DFT results

SbSe2 (R-3m), sheet, 1 layer / PBEsol+D3(BJ) / work function: 5.32 eV
La2BaO4 (Fd-3m), Sr on the Ba site, 1 in every 4 substituted / PBEsol / substitution energy: 0.02 eV
PbGeI4 (C2/m), sheet, 1 layer / rVV10 / ionization potential: 6.27 eV
Al2CrNb3C2 (P3m1), In on the Al site (15-fold site), 1 in every 8 substituted / PET-OMAD-S (machine-learned potential) / substitution energy: 0.51 eV
Ti2Se3 (R-3), neutral H interstitial, 30-atom cell, Ti-rich / r2SCAN-L (remark: doubtful: it includes the strain energy of another functional's geometry) / defect formation energy: 0.77 eV
AlAuNiZr (P-3m1), (10-10)-oriented surface, film thickness 11.0 Å / HSE06 / theoretical band gap: 0.00 eV
Cs2PoBr6 (Fm-3m), Al on the Po site, 1 in every 4 substituted / PBEsol (remark: doubtful) / net spin moment of the cell: 0.500 μB / largest spin moment on one atom: 0.053 μB
MoTiCN (P63mc), neutral N vacancy, pure-element reservoirs, 32-atom supercell / SevenNet-l3i5 (machine-learned potential) / defect formation energy: 1.78 eV
VHf2C3 (P-3m1), (10-10)-oriented surface, film thickness 10.9 Å / LDA / work function: 3.54 eV
Sn3Si5Ge8 (I-4), In substituting for Si (site 2 of 3), 1 in 10 / optPBE-vdW (remark: doubtful: it includes the strain energy of another functional's geometry) / substitution energy: 0.42 eV
Mo2WTa (Immm) / HSE06 (remark: doubtful: it includes the strain energy of another functional's geometry) / energy of formation: -0.11 eV per atom
SiP2, Ge substituting for P (site 2 of 4) in a sheet, 1 in 32 / PBEsol+D3 / electron affinity: 5.28 eV
As2Se3 (arsenic triselenide) (P-3m1), two-dimensional crystal, number of layers: 2 / HSE06+D3 / cleavage energy: 0.25 J/m²
Al5Rh4Ta (P4/mmm) / r2SCAN / energy of formation: -0.99 eV per atom
A15 Cr3Ge, Cu on the Ge site, 1 in every 8 substituted / PBEsol / density of states within about 0.4 eV of the Fermi level: 0.721 states/eV per atom
4H hexagonal silver, (10-11)-oriented surface, film thickness 4.2 Å / r2SCAN+D3(BJ) / density of states within about 0.2 eV of the Fermi level: 0.272 states/eV per atom